Calculated properties

- a-SiO2 terminated by OH at an areal density of 4.1 nm⁻², band of the bend of OH bonded to Si (mixed with the Si-O stretch of OH bonded to Si; motion of the slab's own bonds; the 2nd highest in wavenumber of 3 such; one mode per cell) at the reacting site before the step O-H* + (O)2Hf(C5H5)(NMe2)* → (O)3Hf(C5H5)* + HNMe2 (earlier: HfCp(NMe2)3 binds at O-H and loses NMe2 as HNMe2, then the grafted group loses NMe2 as HNMe2 to another O-H), 1.5 nm² supercell: GGA-PBEsol (remark: not checked against measurements; one small patch, and a learned potential made the glass) infrared intensity per cell for polarization perpendicular to the surface 4.1 km/mol